formula, space group, method, "electrons per atom (filled shells, Ti 3d)", "band centre from the Fermi level (filled shells, Ti 3d) [eV]", "electrons per atom (filled shells, Cr 3d)", "band centre from the Fermi level (filled shells, Cr 3d) [eV]", "electrons per atom (filled shells, C 2p)", "band centre from the Fermi level (filled shells, C 2p) [eV]"
monoclinic Ti4Cr2C3P3, C2/c, r²SCAN, 2.9, -3.07, 5.0, -2.86, 3.4, -3.83